Computed values

crystal & method & remark & result \\
\hline
amorphous Si84Ge16 oxide & r2SCAN & a learned potential made the glass & static dielectric constant 4.30 \\
Y35.2Al4.8O60 glass & r²SCAN+rVV10 & a learned potential made the glass & density 4.885 g/cm³; Young's modulus 112 GPa; mean coordination of the cations 5.91; mean bond length 2.237 Å; formation energy -3.74 eV/atom \\
Hf19.2Si19.2O30.8N30.8 glass & r2SCAN & a learned potential made the glass & static dielectric constant 14.5 \\
amorphous Hf$_{0.84}$Zn$_{0.16}$O$_{1.84}$ & r2SCAN & a learned potential made the glass & static dielectric constant 18.8 \\